Simulation summary

Formula	Space group	Case	Functional	Remark	Computed band gap [eV]	observed
WO3	Pm-3m	-2% uniaxial strain along [001]	HSE06@PBE	-	2.1	unstrained WO3 (monoclinic): band gap 2.6 eV (approximate value)
ordered In$_{0.5}$Ga$_{0.5}$AlO$_3$	No. 8	-3% uniaxial strain parallel to [100]	PBE+D3	-	2.3	-
ordered Sn$_{0.25}$Ge$_{0.75}$Te	No. 8	biaxially strained by -1.5% in the (001) plane	AM05	doubtful: this method may have relaxed the cell to another structure than the given one	0.3	-
cubic NbKO$_3$	-	biaxially strained by -2% in the (001) plane	HSE06@PBE	-	3.5	-
Sc$_2$GeSiO$_7$	No. 8	at p = 12 GPa	DFT (LDA)	-	4.6	-
ordered Ge$_{1.5}$Si$_{1.5}$N$_4$	No. 6	biaxially strained by +0.8% in the (010) plane	DFT-PBEsol	-	3.2	-
Ge$_2$Sb$_2$Se$_5$	No. 8	-	LAK	doubtful: the gap is so narrow that the bands may be crossed or inverted	0.1	-
Co$_4$CdCaO$_8$	No. 216	at p = 20 GPa	SCAN	-	2.0	-
Na$_2$SeO	No. 187	at p = 5 GPa	HSE06@PBE	-	1.2	-
Ba3PbSn4O12	Pmm2	-	HSE06@PBE	-	2.6	-
HfBr4	P-43m	-	HSE06@PBE	-	5.2	-
Ti5Ga4	P63/mcm	+2% uniaxial strain along [0001]	LDA (VWN)	-	0.0	-
RbTaO3	Amm2	-	DFT (LDA)	-	2.1	-
AlYBN$_3$	No. 156	-	rev-vdW-DF2	-	0.3	-
TaNb2V3N6	Pm	-2% uniaxial strain along [010]	DFT-PBE	-	0.0	-
MgCaGe	No. 216	biaxially strained by -2% in the (111) plane	HSE06@PBE	-	1.1	-